Simulation summary

Task: estimate the r²SCAN result for La5Ir2Ag in I4/mcm.
Answer: log-log slope of magnetic moment versus volume -3.01 and modulus of hydrostatic compression 43.3 GPa

Q: What does r2SCAN+U+rVV10 shifted to the HSE06 gap give for FeKH4P4O14 in #2?
A: The E_onset (direct absorption, α = 1/μm) is 4.44 eV, the theoretical optical absorption onset relative to E_g is 0.05 eV, the E_onset (direct absorption, α = 10/μm) is 4.73 eV, the direct absorption coefficient at 589 nm is 0.00 per μm and the ideal solar cell efficiency for a 0.5 μm thick absorber with direct absorption only is 0.0 %.

Task: estimate the r²SCAN result for V6WMo2 in Fmmm.
Answer: V 3d contribution to N(E_F) in states per eV per V atom 1.12, W 5d contribution to N(E_F) in states per eV per W atom 0.44 and Mo 4d contribution to N(E_F) in states per eV per Mo atom 0.47

Task: estimate the r²SCAN result for Cu6Sr2Ge2P3 in #139.
Answer: P 3p electron count per atom (filled states) 4.3 and phosphorus 3p band centre (filled states only, Fermi level at zero) -4.07 eV

Q: What does r²SCAN give for Ni4Y2GeSb3 in #115?
A: The mean atoms-in-molecules (AIM) charge on Y is 1.73 e, the mean atoms-in-molecules (AIM) charge on Ni is -0.48 e, the mean atoms-in-molecules (AIM) charge on Ge is -0.29 e and the mean atoms-in-molecules (AIM) charge on Sb is -0.42 e.

Task: estimate the r²SCAN result for GaInO3 in #148.
Answer: hole eff. mass (ab plane) 3.1 m_0 and m*_h,∥c 2.1 m_0

Task: estimate the r2SCAN+rVV10 result for Sn2MnTl3Te6 in #12.
Answer: Tl 6s electron count per atom (filled states) 1.8, thallium 6s band centre (filled states only, Fermi level at zero) -5.14 eV, Tl 6p electron count per atom (filled states) 1.3, Mn 3d electron count per atom (filled states) 5.4, manganese 3d band centre (filled states only, Fermi level at zero) -3.37 eV and Sn 5s electron count per atom (filled states) 1.7

Task: estimate the r2SCAN+rVV10 result for FeCH3PO3·H2O in P21.
Answer: principal EFG component V_zz at the Fe site 16.4 ×10²¹ V/m², EFG asymmetry (Fe) 0.23, principal EFG component V_zz at the C site 0.107 ×10²¹ V/m², EFG asymmetry (C) 1, principal EFG component V_zz at the P site -3.04 ×10²¹ V/m² and EFG asymmetry (P) 0.81